First-principles data

We ran hybrid DFT (HSE06) on Al<sub>Si</sub>–Cr<sub>i</sub> in diamond cubic silicon (space group Fd-3m, No. 227) (charge 0, spin 5/2, about C3v symmetry, nucleus: Si with 4 Si at 2.35 to 2.36 Å, 4.5 Å from the atom with the most spin, mean of 6 alike) (remark: the isotropic part lacks core polarization) and found that its principal ²⁹Si hyperfine value (smallest in size) is -2.28 MHz, its principal ²⁹Si hyperfine value (middle in size) is -2.45 MHz and its principal ²⁹Si hyperfine value (largest in size) is -2.95 MHz.